Simulation summary

formula & symmetry & theory & result \\
\hline
GdYZn2As2O2 & P4mm & r2SCAN & atomic volume 17.4 Å^3/atom \\
SrCu2 & P6/mmm & r2SCAN & color coordinate L* 77; a* -1; colour coordinate b* 2; C* value in CIELAB color space 2 \\
InZrSeS & R3m & r2SCAN & occupation n_3p per S atom 4.6; sulfur 3p band centre (filled states only, Fermi level at zero) -4.25 eV \\
Li3Tl2 & R-3m & r2SCAN & occupation n_6s per Tl atom 1.4; thallium 6s band centre (filled states only, Fermi level at zero) -6.60 eV; occupation n_6p per Tl atom 2.5; thallium 6p band centre (filled states only, Fermi level at zero) -2.08 eV \\